Computed values

| Crystal | Space group | Case | Theory | Remark | Result |
|---|---|---|---|---|---|
| WTa3C3 | R3m, rhombohedral | - | r2SCAN meta-GGA | - | volume 12 Å³/atom |
| CaHf3Pd12 | P4/mmm | neutral Hf vacancy (site 1 of 2), 32-atom cell, from the pure elements | r2SCAN meta-GGA | - | defect formation energy 4.9 eV |
| GaRu2Sc3 | P4/mmm, tetragonal | - | rev-vdW-DF2 | - | density of states within about 0.4 eV of the Fermi level 0.504 states/eV per atom |
| Co7Ga3 | C2/m | (110) surface, 7.6 Å film | r2SCAN meta-GGA | doubtful | work function 4.5 eV |